First-principles data

Bi2O2Se (space group I4/mmm), +1.5% biaxial strain in the (110) plane
functional: SCAN+rVV10
energy difference ΔE with respect to the unstrained lattice: 3.934 meV per atom
avg. in-plane stress (+ = tension): 2.438 GPa

MgCd5Te6 (magnesium cadmium telluride) (space group C222), +4.5% shear deformation between [010] and [001]
functional: r²SCAN+D3(BJ)
energy difference ΔE with respect to the unstrained lattice: 4.262 meV per atom
shear stress component: 0.885 GPa

AlGaNP (space group P3m1), uniaxially strained by -2.25% along [11-20]
functional: SOGGA11
energy difference ΔE with respect to the unstrained lattice: 3.927 meV per atom
uniaxial stress (+ tensile, − compressive): -3.380 GPa

Al2Se5 (space group I4/m), -1% uniaxial strain along [100]
functional: r2SCAN
energy difference ΔE with respect to the unstrained lattice: 0.397 meV per atom
uniaxial stress (+ tensile, − compressive): -0.512 GPa

Ag2B2TeS2Se (space group C2), +3.6% biaxial strain in the (001) plane
functional: r2SCAN
energy difference ΔE with respect to the unstrained lattice: 14.33 meV per atom
avg. in-plane stress (+ = tension): 3.200 GPa

In3Al2N2P3 (space group R3m), +2.4% uniaxial strain along [1-100], other dimensions held
functional: PET-OMAD-S (machine-learned potential)
energy difference ΔE with respect to the unstrained lattice: 4.985 meV per atom
uniaxial stress (+ tensile, − compressive): 3.426 GPa

cubic ceria, -1.5% (110) biaxial strain
functional: SevenNet-l3i5 (machine-learned potential)
energy difference ΔE with respect to the unstrained lattice: 4.990 meV per atom
avg. in-plane stress (+ = tension): -3.978 GPa

BN (space group F-43m), +3.6% uniaxial strain along [001], other dimensions held
functional: PBEsol+D3
energy difference ΔE with respect to the unstrained lattice: 18.93 meV per atom
uniaxial stress (+ tensile, − compressive): 28.40 GPa

zinc-blende beryllium sulfide, -1% (111) biaxial strain
functional: r²SCAN+D3(BJ)
energy difference ΔE with respect to the unstrained lattice: 2.517 meV per atom
avg. in-plane stress (+ = tension): -2.559 GPa

ScAl3N4 (scandium aluminum nitride) (space group R3m), +1.5% biaxial strain in (0001), no Poisson relaxation
functional: vdW-DF
energy difference ΔE with respect to the unstrained lattice: 6.644 meV per atom
avg. in-plane stress (+ = tension): 5.775 GPa

WNa3O3F3 (space group R3), uniaxially strained by +1.2% along [0001]
functional: PET-MAD-S 1.6 (machine-learned potential)
energy difference ΔE with respect to the unstrained lattice: 0.350 meV per atom
uniaxial stress (+ tensile, − compressive): 0.692 GPa

ZnCd2Se3 (zinc cadmium selenide) (space group P3m1), uniaxially strained by -3% along [0001]
functional: PET-OMAD-S (machine-learned potential)
energy difference ΔE with respect to the unstrained lattice: 5.022 meV per atom
uniaxial stress (+ tensile, − compressive): -1.992 GPa

indium monotelluride-II, +4.5% shear deformation between [001] and [110]
functional: SevenNet-l3i5 (machine-learned potential)
energy difference ΔE with respect to the unstrained lattice: 2.411 meV per atom
shear stress component: 0.554 GPa

orthorhombic perovskite lanthanum scandate, uniaxially strained by -1.2% along [010]
functional: PBEsol
energy difference ΔE with respect to the unstrained lattice: 1.235 meV per atom
uniaxial stress (+ tensile, − compressive): -2.552 GPa

Ca2SrBaP2O (space group I4mm), uniaxially strained by +1% along [001]
functional: TM
energy difference ΔE with respect to the unstrained lattice: 0.608 meV per atom
uniaxial stress (+ tensile, − compressive): 0.898 GPa

Ga3AlAs3Sb (space group R3m), +1.2% shear strain between [0001] and [1-100]
functional: PET-OMat-S+D3(BJ) (machine-learned potential)
energy difference ΔE with respect to the unstrained lattice: 0.344 meV per atom
shear stress component: 0.380 GPa